HSE06-D3(BJ)//r2SCAN+rVV10 run on bare (10-10)-oriented wurtzite ZnO surface, etch step CF3I(g) → CF3 (on 1 O) + I (on 2 Zn) (CF3I breaking its C-I bond), 1.34 nm² cell (remark: not checked against measurements) finished: E_ads = E(surface + reactant) − E(surface) − E(reactant) = -0.96 eV, energy of the product state with respect to the non-interacting reactants = -3.15 eV
rev-vdW-DF2 run on β-Si3N4(0001) surface terminated with 6.0 NH2 and 6.0 NH per nm², band of the bend of NH bonded to two Si (the lower in wavenumber of 2 such; one mode per cell) at the reacting site after the step N-H* + SiHCl3 → N-SiHCl2* + HCl, 1.5 nm² cell (remark: not checked against measurements; the product may have lower forms) finished: infrared band strength per cell for out-of-plane polarisation = 1.5 km/mol